First-principles data

* CaGe (space group I4$_1$/amd, No. 141): r²SCAN ΔE$_f$ -0.72 eV atom⁻¹